Calculated properties

Q: What does LDA give for polar orthorhombic (Pca21) ZrO2 ((111) film at +3% biaxial strain) (remark: not checked against measurements)?
A: The lattice constant a is 5.281 Å, the lattice constant b is 5.079 Å and the lattice constant c is 5.077 Å.

Task: estimate the transition-state theory on rev-vdW-DF2//r2SCAN+rVV10 result for the reaction SiMe2Cl2 → SiC2H6* + Cl* + Cl* (in which further bonds part too; SiMe2Cl2 = dichlorodimethylsilane) on bare W(110) (1.13 nm² cell, gas at 10 Pa) (remark: this method missed its lab check on sticking probabilities; other bonds change too).
Answer: log10 of the net rate per site in s⁻¹, ignoring competing reactions (150 °C) 2.8, log10 of the net rate per site in s⁻¹, ignoring competing reactions (250 °C) 2.2, log10 of the net rate per site in s⁻¹, ignoring competing reactions (350 °C) 1.9 and log10 of the net rate per site in s⁻¹, ignoring competing reactions (450 °C) 1.6

Task: estimate the harmonic transition-state theory on rev-vdW-DF2 result for the step CH$_{3}$OH* + F* → CH$_{3}$O* + HF* on Mo(110) with a preadsorbed F coverage of 10.7 nm⁻² (1.12 nm² cell) (remark: this method missed its lab check on clean surfaces' barriers; an adsorbed state may be short-lived; the layer has a lower arrangement that the search missed).
Answer: log10 of the backward rate constant in s⁻¹ (300 °C, per site at unit coverages) 10.6

Task: estimate the binary-encounter-Bethe (BEB) theory on Hartree-Fock orbitals with an ωB97M-V threshold result for gaseous SnCl2(OEt) (name: dichloro(ethoxo)tin) (remark: not checked against measurements).
Answer: electron-impact ionization rate coefficient (Maxwellian electrons, kT = 2 eV) 2.7e-16 m³/s, electron-impact ionization rate coefficient (Maxwellian electrons, kT = 3 eV) 2.5e-15 m³/s, electron-impact ionization rate coefficient (Maxwellian electrons, kT = 5 eV) 1.8e-14 m³/s and electron-impact ionization rate coefficient (Maxwellian electrons, kT = 10 eV) 1e-13 m³/s

Q: What does HSE06 + Boltzmann transport with a constant mean free path give for orthorhombic TaRhGe (Pnma) (r2SCAN structure, axes b < a < c) (remark: not checked against measurements)?
A: The transverse orbital magnetoresistance Δρ/ρ (averaged over three axes, with field times mean free path at 100 T nm) is 3.3 %, the transverse orbital magnetoresistance Δρ/ρ (averaged over three axes, with field times mean free path at 1000 T nm) is 140 %, the longitudinal orbital magnetoresistance Δρ/ρ (averaged over three axes, with field times mean free path at 100 T nm) is 1.1 % and the longitudinal orbital magnetoresistance Δρ/ρ (averaged over three axes, with field times mean free path at 1000 T nm) is 23 %.

Task: estimate the r2SCAN result for fluorine substituting for nitrogen (FN) in wurtzite indium mononitride.
Answer: Bader charge of the F atom (defect charge +2) -0.83 e

Q: What does ωB97M-V//ωB97X-D3(BJ) give for the gas-phase dissociation InMe2(CH2tBu) → InMe(CH2tBu) + CH3 (remark: not checked against measurements)?
A: The bond dissociation energy at 0 K is 2.75 eV.

Q: What does PBEsol give for the band of the rock of CH3 bonded to Si (the higher in wavenumber of 2 such; 2 modes per cell) at the reacting site after the step O-H* + SiMe2(NMe2)2 → O-SiMe2(NMe2)* + HNMe2 on α-cristobalite SiO2(101) with 4.9 single silanols per nm² (1.6 nm² cell) (remark: not checked against measurements; the product may have lower forms; rough, from few k-points)?
A: The infrared intensity (per cell, summed over both in-plane directions) is 250 km/mol.

Task: estimate the harmonic transition-state theory on r2SCAN+rVV10//rev-vdW-DF2 result for Si$_{3}$H$_{8}$* dissociation into SiH$_{3}$SiHSiH$_{3}$* and H* on the Si-terminated C49-TiSi$_{2}$(021) surface (a < c < b) (remark: the same calculation in rev-vdW-DF2 missed its lab check on barriers; further bonds break past the saddle).
Answer: log10 of the backward rate constant in s⁻¹ (300 °C, per site at unit coverages) 4.9 and log10 of the reaction probability per collision from the gas (300 °C) 0.0

Task: estimate the transition-state theory on rev-vdW-DF2//r2SCAN+rVV10 result for the reaction [C4H10O3P]H* + HfI4 → [C4H10O3P]HfI3* + HI at a full inhibitor layer of butylphosphonic acid (bound by BuPO3H2 → PC4H10O3* + ½ H2; 5.7 per nm²) on clean Ru(0001) surface (1.57 nm² cell, gas at 10 Pa) (remark: not checked against measurements; from a constrained structure, not a true saddle; the reference layer relaxed to a lower form; with estimated vibrations).
Answer: Arrhenius activation energy of the reaction from the adsorbed state (250 °C) 4.12 eV, log10 of the rate constant of the reaction from the adsorbed state in s⁻¹ (250 °C) -27.3 and log10 of the reaction probability per collision (250 °C) -40.3

Task: estimate the DLPNO-CCSD(T)/CBS//B3LYP-D4 plus ωB97M-V/SMD solvation result for the solution-phase oxidation by HO$_{2}$⁻ of the Si–Si linkage in SiH$_{2}$(OH)–SiH$_{2}$OH (a cluster mimicking silicon, with water as solvent) (3 further explicit waters, etchant at 1 mol/L, multistep oxidation) (remark: this method missed its lab check).
Answer: Gibbs energy barrier at 25 °C (largest rise from the reactants or any minimum reached first) 27.3 kJ/mol and log10 of the Eyring rate per bond in s⁻¹ (25 °C, 1 mol/L of etchant) 8.0

Q: What does r2SCAN+rVV10 give for a metal–ferroelectric–metal stack (P4mm KNbO$_{3}$ (001) film, CoAl (001) electrodes with Co termination, short-circuited) (17 cation planes thick, ending in KO, CsCl-type CoAl strained to fit the film, abrupt single-domain model, planes counted from the interface that the polarization points away from) (remark: not checked against measurements)?
A: The out-of-plane polar cation-anion offset in cation plane 1 is 0.34 Å, the out-of-plane polar cation-anion offset in cation plane 2 is 0.07 Å, the out-of-plane polar cation-anion offset in cation plane 3 is 0.09 Å, the out-of-plane polar cation-anion offset in cation plane 4 is 0.11 Å, the out-of-plane polar cation-anion offset in cation plane 5 is 0.07 Å and the out-of-plane polar cation-anion offset in cation plane 6 is 0.11 Å.

Task: estimate the r2SCAN+rVV10 result for the reaction ZnCl2* + PMe3(g) → ZnCl2(PMe3)* at a top Zn atom (originally bonded to 3 O) on bare wurtzite ZnO(10-10) (1.34 nm² cell) (remark: not checked against measurements; a state may be metastable).
Answer: reaction energy of the ligand's uptake -1.45 eV

Task: estimate the ωB97M-V//ωB97X-D3(BJ) result for gaseous RhH(PF3)3 (name: hydridotris(trifluorophosphine)rhodium).
Answer: Rh 4d share of the orbital emptied by vertical ionization 80 %, Rh 5s share of the orbital emptied by vertical ionization 12 % and root-mean-square radius of the orbital emptied by vertical ionization 1.2 Å

Q: What does r2SCAN+rVV10 give for wurtzite ZnO with Li on 16.7% of the cation sites and Sc on 16.7% of the cation sites (stress-free, one quasi-random Zn32Li8Sc8O48 cell) (remark: this method missed its lab check)?
A: The optical permittivity perpendicular to c is 3.93 and the optical permittivity along c is 3.99.

Task: estimate the G0W0@r2SCAN + r2SCAN relaxation energies result for arsenic substituting for zinc (AsZn) in orthorhombic ordered Mg$_{0.5}$Zn$_{0.5}$O (Pmc2$_{1}$) (an ordered alloy) (remark: an unsure finite-size correction; the host's gap may be too narrow; not converged with the cell's size; not checked against measurements).
Answer: transition level above valence band (+3/+1) 2.09 eV

Task: estimate the rev-vdW-DF2 result for atomic F adsorbed on θ-TaN(0001), with a full layer of NH in the places of the next N (coverage 1.12 per nm², reacted: HF (with H from the surface, unbound)) (remark: not checked against measurements; an idealized termination; other products may be lower).
Answer: reactive adsorption energy from the gas (negative if exothermic) -3.67 eV

Q: What does PBEsol (partly with r2SCAN force constants) + T-matrix and Boltzmann transport give for iridium substituting for carbon (IrC) in 4H-carborundum (P6$_{3}$mc) (4H polytype, quasi-cubic (k) C site, charge +1, no free-carrier scattering, 1e20 defects/cm³, 300 K, relaxation-time approximation) (remark: the same calculation in r2SCAN missed its lab check on dopants that give free carriers; the defect's scattering is probably a little low; from a small supercell, whose images affect the defect strongly)?
A: The phonon frequency (below which 50% of the heat is carried) is 5.6 THz and the phonon mean free path (below which 50% of the heat is carried) is 140 nm.

Task: estimate the r2SCAN result for an O atom (bonded to 1 In, 1 Ga and 2 Zn; 3.13 Å from the defect) at interstitial H (charge +1; as a hydroxyl; nearest metals Zn at 2.3 Å, Ga at 2.4 Å, Ga at 2.7 Å, Zn at 2.9 Å and Zn at 3.1 Å) in amorphous 1:1:2 indium-gallium-zinc oxide (remark: such values missed their lab check; a learned potential made the glass; includes a lasting rearrangement of the glass).
Answer: quadrupole coupling C_Q of ¹⁷O -2.21 MHz and field-gradient asymmetry η 0.33

Task: estimate the ωB97M(2)//PBE0-D3(BJ) result for the gas-phase reaction ZnCl(NHiPr) → ZnCl(NH2) + propene (remark: not checked against measurements).
Answer: activation enthalpy at 298 K (one step) 278.1 kJ/mol

Task: estimate the DD-PBE0 result for N_O in a-InGaZnO$_{4}$ (cooling rate 3 K/ps) (remark: a learned potential made the glass; not checked against measurements, and a related check on crystals missed; a single hole may be bound too weakly).
Answer: standard deviation over sites of the transition level (+1/0) 0.30 eV, standard deviation over sites of the transition level (0/-1) 0.34 eV, standard deviation over sites of the transition level above valence band (+1/0) 0.27 eV and standard deviation over sites of the transition level above valence band (0/-1) 0.36 eV

Task: estimate the r2SCAN+rVV10 with HSE06 band edges result for an interstitial carbon atom ($\mathrm{C_{i}}$) in 2H-molybdenum(IV) selenide (P6$_{3}$/mmc) (remark: a lower state may be missing).
Answer: zero phonon line (hole capture at charge -1) 0.77 eV, relaxation energy (hole capture at charge -1) 0.40 eV, mean phonon energy (hole capture at charge -1) 23 meV, lower bound on the Huang Rhys factor (hole capture at charge -1) 17.1, classical barrier to nonradiative capture (hole capture at charge -1) 0.09 eV and emission width at 300 K (hole capture at charge -1) 0.35 eV

Task: estimate the harmonic transition-state theory on optB88-vdW//rev-vdW-DF2 result for the reaction RhO(MeCp)* → RhO* + (MeCp)* on Rh(111) (remark: the same calculation in rev-vdW-DF2 missed its lab check on barriers; close to its periodic image, so may depend on the cell's size; DFT didn't follow the whole path).
Answer: log10 of the forward rate constant in s⁻¹ (200 °C) 4.3, log10 of the forward rate constant in s⁻¹ (300 °C) 5.6, log10 of the forward rate constant in s⁻¹ (400 °C) 6.5 and log10 of the backward rate constant in s⁻¹ (300 °C, per site at unit coverages) 8.1

Q: What does scalar-relativistic LDA give for an isolated pair of neutral Cl and Hg atoms (lowest electronic state found, head-on collision, by centre-of-mass energy) (remark: not checked against measurements)?
A: The distance of closest approach (at 1 eV) is 1.864 Å, the distance of closest approach (at 3 eV) is 1.765 Å, the distance of closest approach (at 10 eV) is 1.583 Å, the distance of closest approach (at 30 eV) is 1.360 Å, the distance of closest approach (at 100 eV) is 1.085 Å and the distance of closest approach (at 300 eV) is 0.849 Å.

Q: What does r2SCAN give for In-doped SiGe (F-43m, 8.7×10²⁰ cm⁻³, 3.7% of Ge sites substituted) (ordered alloy, periodic array of neutral dopants, at the undoped r2SCAN lattice, no spin-orbit coupling) (remark: the same calculation in HSE06 missed its lab check)?
A: The calculated change in the band gap on doping (between the host-like band edges) is -0.162 eV.

Q: What does harmonic transition-state theory on RPBE//rev-vdW-DF2 give for MoF6* + SiI3* → MoF5* + SiFI3* on tetragonal MoSi2(112) (Si termination) (remark: only an estimate, as no saddle converged; further bonds break past the saddle)?
A: The log10 of the forward rate constant in s⁻¹ (200 °C, per site at unit coverages) is -2.3, the log10 of the forward rate constant in s⁻¹ (300 °C, per site at unit coverages) is 0.3 and the log10 of the forward rate constant in s⁻¹ (400 °C, per site at unit coverages) is 2.1.

Q: What does HISS give for V_O–Cl complex near the a-Al$_{2}$O$_{3}$/a-InGaZnO$_{4}$ interface (6.4 Å into the amorphous InGaZnO4 from interface 1) (remark: one site in one model; the defect moves or rebonds away from this site; a lower structure may be missing; includes a wider rearrangement of the stack; not checked against measurements)?
A: The binding energy (positive if bound) relative to a free Cl atom (charge +2 before and after) is 0.74 eV, the binding energy (positive if bound) relative to a free Cl atom (Fermi level at the VBM of amorphous InGaZnO4) is 2.24 eV and the binding energy (positive if bound) relative to a free Cl atom (Fermi level at mid-gap of amorphous InGaZnO4) is 1.17 eV.

Q: What does r2SCAN+rVV10 give for TiN(100) slab, initially bare, with O surface coverage of 2.8 atoms per square nanometre (0.71 nm² cell) (remark: a rebuilt layer, which a real surface needn't reach; from a provisional projection)?
A: The mean O-Ti ICOHP (added O bonded to 1 Ti) is -11.06 eV and the mean O-Ti bond order ICOBI (added O bonded to 1 Ti) is 2.08.

Task: estimate the HSE06 + Boltzmann transport with a constant mean free path result for orthorhombic AuTlSb (Pna2$_{1}$) (r2SCAN structure, axes c < a < b) (remark: the same calculation in r2SCAN missed its lab check; without dispersion, so weakly bound layers or chains may lie too far apart; so anisotropic that a polycrystal's value can lie far from the mean).
Answer: apparent carrier density from the size of the mean Hall coefficient at 295 K 0.324 ×10²² cm⁻³ and Hall mobility at 295 K per nm of mean free path 2.85 cm²/(V s)

Task: estimate the HSE06 on r2SCAN+rVV10 geometries result for orthorhombic antipolar HfO$_{2}$ (space group No. 61, Pbca) containing yttrium on 12.5% and tantalum on 12.5% of its cation sites (stress-free, one quasi-random Hf24Y4Ta4O64 cell) (remark: not checked against measurements).
Answer: energy relative to the polar Pca21 phase -9.5 meV per formula unit

Q: What does HISS give for an O vacancy near the interface of amorphous Al2O3 on amorphous InGaZn4O7 (2.1 Å into the amorphous Al2O3 from interface 2, at a site bonded to 3 Al) (remark: one site in one model; a nearby site is lower; a lower state of another sort isn't counted; not converged with the cell's size; a lower structure may be missing; the same calculation in HSE06 missed its lab check)?
A: The effective correlation energy U (charge +1) is -1.26 eV.

Q: What does r2SCAN+rVV10 give for NaCl-type Al$_{0.67}$Sc$_{0.33}$N with Lu substituting 12.5% of the cations (stress-free, one quasi-random Al26Sc16Lu6N48 cell)?
A: The volume per cation site is 20.09 Å³.